Simulation summary

We ran DFT (r2SCAN) on a neutral Si monovacancy (site 1 of 4) in Ti₄PtNi₃Si₄ (Pm, No. 6) (simulation box of 24 atoms) and found that its mean outward shift of the defect site's first shell of neighbours is -0.065 Å and its largest shift of a host atom is 0.184 Å.
When a 2D sheet of Sb₂S₃ (antimony trisulfide) (R-3m, No. 166) (3 layers thick) is calculated with PBEsol+D3(BJ), the ionization energy is 5.55 eV.
We ran DFT (PBEsol) on Al₂Ti(1 1 1) (Fm-3m, No. 225) (14.2 Å thick) (remark: doubtful: the cells may differ in a second way, such as a distortion that only some of them made, so their differences needn't come from the stated change) and found that its density of states within about 0.2 eV of the Fermi level is 1.141 states/eV per atom.
When YLuO3 (R32) is calculated with DFT (PBEsol) (remark: doubtful: it includes the strain energy of another functional's geometry), the energy of formation is -3.59 eV/atom.
When bulk HfO2 (phase not stated) is measured, the smallest direct gap is 5.9 eV. When the (010) surface of HfO2 (P21212) (7.7 Å film) is calculated with HSE06@PBE, the calculated smallest direct gap is 3.519 eV.
When the (010) surface of In2GaP2As (Imm2) (18.4 Å film) is calculated with HSE06@PBE, the calculated band gap is 1.40 eV.
When TiS₂ (titanium disulfide) (P-3m1, No. 164) is calculated with optB86b-vdW (remark: doubtful: the average over energy may be far from the value at the Fermi level itself, and can even change the other way), the density of states within about 0.2 eV of the Fermi level is 0.187 states/eV per atom.
We ran DFT (r2SCAN) on Bi₂Ru₂O₇ (bismuth ruthenate) (I4₁/amd, No. 141) and found that its lattice constant a is 7.279 Å and its lattice constant c is 10.29 Å.